Calculated properties

formula, symmetry, case, theory, remark, result
purple plague (AuAl2), Fm-3m, "Zn_Au, on 1 of 16 sublattice sites", r2SCAN meta-GGA, doubtful, electronic DOS in a window of about ±0.4 eV centered on the Fermi energy 0.309 states/eV per atom
rhombohedral Sn4As3, R-3m, "Sn_i^{×}, 28-atom supercell", DFT (PBEsol), -, electronic DOS in a window of about ±0.4 eV centered on the Fermi energy 0.364 states/eV per atom
hexagonal Ga2InMn9, P-62m, -, DFT (PBE), doubtful, electronic DOS in a window of about ±0.4 eV centered on the Fermi energy 1.095 states/eV per atom; spin polarization near the Fermi level -13.20 %; largest local spin magnetic moment μ_spin 1.065 Bohr magnetons
trigonal Zn2CaAsSb, P3m1, -, DFT (PBEsol), -, electronic DOS in a window of about ±0.4 eV centered on the Fermi energy 0.059 states/eV per atom